Formula & System & Theory & Remark & Result \\
\hline
amorphous InGaZnO_x (In/Ga/Zn molar ratio 1/2/1) & O atom (bonded to 2 Ga and 1 Zn at 1.84 to 1.99 Å), undefected host, quenched structure no. 1 & r²SCAN with semicore states & such values missed their lab check; a learned potential made the glass & quadrupole coupling C_Q of ¹⁷O 5.18 MHz \\
low-density a-InGaZnO$_{4}$ (ρ = 4.75 g/cm³) & O atom (bonded to 3 In; 3.35 Å from the defect) at an O vacancy (charge +2; the missing O was bonded to 3 In; nearest metals In at 2.2 Å, In at 2.3 Å, In at 2.6 Å, Ga at 3.3 Å and Zn at 3.7 Å) & LAK on r²SCAN geometries & such values missed their lab check; a learned potential made the glass; includes a lasting rearrangement of the glass & quadrupole coupling C_Q of ¹⁷O 5.40 MHz \\
amorphous In-Zn-O with In:Zn = 1:5 & O atom (bonded to 1 In and 3 Zn; 3.91 Å from the defect) at interstitial H (charge +1; as a hydroxyl; nearest metals Zn at 2.5 Å, Zn at 2.5 Å, Zn at 2.5 Å, Zn at 2.6 Å and Zn at 2.7 Å) & r2SCAN & such values missed their lab check; a learned potential made the glass & quadrupole coupling C_Q of ¹⁷O 2.78 MHz; field-gradient asymmetry η 0.44 \\
amorphous InGaZnO_x (In/Ga/Zn molar ratio 2/1/1) & O atom (bonded to 3 In; 3.12 Å from the defect) at an O vacancy holding two H (charge +2; as one H on metal and a hydroxyl; the missing O was bonded to 4 In; nearest metals In at 2.0 Å, In at 2.3 Å, In at 2.4 Å, In at 2.7 Å and In at 3.6 Å) & r2SCAN & such values missed their lab check; a learned potential made the glass & quadrupole coupling C_Q of ¹⁷O 4.83 MHz; field-gradient asymmetry η 0.36 \\
amorphous InGaZnO_x (In/Ga/Zn molar ratio 2/1/2) & O atom (bonded to 1 In, 1 Ga and 2 Zn; 2.79 Å from the defect) at an O vacancy holding one H (charge -1; as H on metal; the missing O was bonded to 1 In, 1 Ga and 1 Zn; nearest metals Ga at 1.9 Å, Zn at 1.9 Å, In at 2.2 Å, In at 3.5 Å and Ga at 3.5 Å) & HSE06 on r²SCAN geometries & such values missed their lab check; a learned potential made the glass; it may ionize in a larger cell; metals trap two of the electrons, and in HSE06 such forms are almost never as stable as charge +1 & quadrupole coupling C_Q of ¹⁷O 3.65 MHz \\